Simulation summary

SrTiO₃(100) grown on WS₂(0001)
functional: r2SCAN+rVV10 with HSE06 band edges
valence band discontinuity ΔEv (positive if higher in SrTiO₃): -1.45 eV
conduction band discontinuity ΔEc (positive if higher in SrTiO₃): 0.378 eV

LaOF(100) grown on monoclinic Ga₂O₃(100), lattice match 2
functional: r2SCAN+rVV10 with HSE06 band edges
valence band discontinuity ΔEv (positive if higher in LaOF): 0.688 eV
conduction band discontinuity ΔEc (positive if higher in LaOF): 2.91 eV

PbTe(100) grown on CaS(100)
functional: r2SCAN+rVV10 with HSE06 band edges
valence band discontinuity ΔEv (positive if higher in PbTe): 1.13 eV
conduction band discontinuity ΔEc (positive if higher in PbTe): -1.88 eV

F-43m SiGe(110) on Immm CsO(011)
functional: r2SCAN+rVV10 with HSE06 band edges
valence band discontinuity ΔEv (positive if higher in SiGe): 0.705 eV
conduction band discontinuity ΔEc (positive if higher in SiGe): -1.51 eV

Ag₃PS₄(110) grown on AlN(10-10)
functional: r2SCAN+rVV10 with HSE06 band edges
valence band discontinuity ΔEv (positive if higher in Ag₃PS₄): 1.21 eV
conduction band discontinuity ΔEc (positive if higher in Ag₃PS₄): -2.13 eV

Na₂Se(111) grown on cubic ZrO₂(111)
functional: r2SCAN+rVV10 with HSE06 band edges
valence band discontinuity ΔEv (positive if higher in Na₂Se): 3.07 eV
conduction band discontinuity ΔEc (positive if higher in Na₂Se): 1.02 eV

MgAl₂C₂(0001) grown on Ge(100), lattice match 2
functional: r2SCAN+rVV10 with HSE06 band edges
valence band discontinuity ΔEv (positive if higher in MgAl₂C₂): -0.754 eV
conduction band discontinuity ΔEc (positive if higher in MgAl₂C₂): 1.10 eV

Te₂SO₇(010) grown on SnO₂(101), lattice match 2
functional: r2SCAN+rVV10 with HSE06 band edges
valence band discontinuity ΔEv (positive if higher in Te₂SO₇): -1.54 eV
conduction band discontinuity ΔEc (positive if higher in Te₂SO₇): 0.435 eV